Simulation summary

- F₆RuTl (112̄0) (R3̄m), 15.5 Å film: SevenNet-0 (machine-learned potential) surface energy 0.08 J m-2
- AlIrRuZr (110) (F4̄3m), 4.4 Å film: HSEsol (remark: doubtful) E_vac − E_F 4.29 eV
- In₅NiPd₄ (101) (P4/mmm), 12.6 Å film: r²SCAN surface energy 1.27 J m-2
- RhNi3Ge4 (Pm): r²SCAN+rVV10 density of states within about 0.4 eV of the Fermi energy 0.302 states/eV per atom